Compound	Space group	Method	Formation energy [eV/atom]	observed
TlCuHg2F8	P-1	r²SCAN+U	-1.73	-
HgCrPoO6	C2/c	r²SCAN	-1.09	-
RbKNpBr6	P-31c	r²SCAN+U	-1.83	-
CaCu2In4	Pnma	r²SCAN	-0.26	-
Ta2CoNi6	C2/m	r²SCAN	-0.17	-
RbMnRhCl6	P312	r²SCAN+U+rVV10	-1.42	-
Pd12Cu3Zn	P4/mmm	r²SCAN	-0.13	-
YbPt2Si	Pnma	r²SCAN	-1.14	-
CaLaMg2Co	P4/mmm	r²SCAN	0.01	-
Ba3Th2ZrAs6	C2/m	r²SCAN+rVV10	-1.49	-
La2NiRh2Si3	Amm2	r²SCAN	-1.00	-
Yb(OH)3	R-3	r²SCAN	-1.93	-
CdGeO3 perovskite	Pnma	r²SCAN	-1.56	-
Na3SnSi3O9F	C2/m	r²SCAN	-2.68	-
Li2CuInF8	Cmmm	r²SCAN	-2.54	-
Ca6Ag2AuN	P21/c	r²SCAN	-0.53	-
Ag13In2	P-1	r²SCAN	-0.03	-
TaRu3P2	Pmc21	r²SCAN	-0.65	-
CrIrAl2	Fm-3m	r²SCAN	-0.69	-
YH3	Fm-3m	r²SCAN	-0.63	YH3 (P-3c1): formation enthalpy -0.694 eV/atom (298.15 K)
ScPd4Cu	Cmmm	r²SCAN	-0.56	-
MnCuP	Pnma	r²SCAN	-0.38	-
Ag2PdF5	Immm	r²SCAN	-1.36	-
Rb2Na(O2)4	C2/m	r²SCAN	-0.75	-
K2AgCaF6	P4/mmm	r²SCAN	-2.85	-
RbKThCl6	P-31c	r²SCAN+rVV10	-2.45	-
Sr9Sn3O2	P-3m1	r²SCAN	-1.32	-
HfTi4Mn	C2/m	r²SCAN	-0.01	-
Li2ZrS3	C2/m	r²SCAN	-1.73	-
Ca3Ag2Au	Cmmm	r²SCAN	-0.46	-
SrRhCuSb2	P4/nmm	r²SCAN	-0.66	-
Ti2Rh2BiSb	Pm	r²SCAN	-0.77	-